Calculated properties

[hybrid DFT (HSE06)] Cu3SbS4 (space group Pmn21), substitutional Pd impurity at the Sb site (Pd_{Sb}), 1-in-4 replacement: near-Fermi-level density of states (DOS, window half-width ≈ 0.4 eV) = 0.180 states/eV per atom
[rMS-RPBEl] La2ScIr4Ga3 (space group C222), Ag substituting for Ir (site 3 of 3), 1 in 12: near-Fermi-level density of states (DOS, window half-width ≈ 0.4 eV) = 0.547 states/eV per atom
[DFT (r2SCAN)] LaFe5Al7 (space group C2): near-Fermi-level density of states (DOS, window half-width ≈ 0.4 eV) = 0.485 states/eV per atom, spin polarisation in the vicinity of the Fermi level = -32.65 %, max. atomic spin moment ms = 2.762 Bohr magnetons
[optB86b-vdW] Co3IrGa4 (space group Pmmm): near-Fermi-level density of states (DOS, window half-width ≈ 0.4 eV) = 0.529 states/eV per atom, spin polarisation in the vicinity of the Fermi level = 10.30 %, max. atomic spin moment ms = 0.280 Bohr magnetons